formula & space group & case & functional & vibrational energy ħω of Cl in the fixed host (lowest of three modes) [meV] & vibrational energy ħω of Cl in the fixed host (middle of three modes) [meV] & vibrational energy ħω of Cl in the fixed host (highest of three modes) [meV] \\
\hline
titanium monocarbide (TiC) & Fm$\bar{3}$m, cubic & Cl$_{\mathrm{i}}$, lowest-energy site, Cl kicks out C and occupies its site, Cl coordinated by 6 Ti and 4 C, host C displaced off-lattice & DFT-r2SCAN & 42 & 45 & 46 \\